Simulation summary

At the DFT-PBEsol level, the (11-20) surface of ilmenite-type ZnGeO3 in R-3 (7.5 Å film) shows an avg. NN distance rNN of 1.879 angstrom, a film thickness measured between the outermost atomic centers of 6.667 angstrom and a minimum interatomic distance of 1.799 angstrom. At the MS2 level, Al₂As₃Ga₄P₃ in P1 (remark: doubtful) shows an average electron effective mass of 0.21 m_0. As measured, AsIn (F-43m) has an electron affinity of 4.9 eV (300 K). According to DFT-PBEsol, wurtzite AsIn (112̄0) (10.7 Å thick film) has a conduction band minimum below the vacuum level of 4.21 eV. According to DFT (r2SCAN), GeO₄Ti (010) in Cmmm (16.3 Å thick film) (remark: doubtful: it includes the strain energy of another functional's geometry) has an E_surf of 1.17 J/m^2. At the DFT-PBEsol level, MoP₂ (010) in Cmc2₁ (22.3 Å thick film) shows a WF of 4.85 eV. At the DFT-PBEsol level, Co₂Cu₃ (001) in Immm (18.9 Å thick film) shows a mean density of states in a window of roughly ±0.2 eV centred on EF of 0.957 states/eV per atom, a spin polarization near the Fermi level of -65.03 % and a largest atomic spin magnetic moment of 1.744 μ_B. At the DFT-PBEsol level, ordered TiSi₀.₅Ge₀.₅ in C2/m shows a mean density of states in a window of roughly ±0.2 eV centred on EF of 0.505 states/eV per atom. At the PET-MAD-S 1.6 (machine-learned potential) level, Al₄GaInN₆ in Pm shows a bulk modulus of 192 GPa. According to DFT (r2SCAN), a neutral V_O center (5-fold site) in K₃O₈Ta in I4̄2m (calculated in a cell of 24 atoms) has a theoretical widest gap in the density of states around EF of 3.765 eV and a theoretical energy separation between the highest filled and lowest empty states of 3.765 eV. At the DFT-PBE level, AlB2-type LuSi₂ shows a mean density of states in a window of roughly ±0.4 eV centred on EF of 0.474 states/eV per atom. According to DFT (LDA), a neutral Ni_Mn center in MnNiO₆Ti₂ in R3 (calculated in a cell of 40 atoms) (remark: doubtful) has a theoretical widest gap in the density of states around EF of 0.215 eV. According to DFT-PBEsol, a neutral V_Ti center in ordered Hf₀.₂Zr₀.₄Ti₀.₄N in C2/m (calculated in a cell of 30 atoms) has a mean density of states in a window of roughly ±0.4 eV centred on EF of 0.274 states/eV per atom.